crystal	symmetry	functional	remark	mixing energy relative to CaCdF$_{4}$ and CaMgF$_{4}$ in the Pmmn structure [meV atom⁻¹]
orthorhombic CdMgCa$_{2}$F$_{8}$	Pmm2	DFT-r2SCAN	doubtful: it includes the strain energy of another functional's geometry	7.185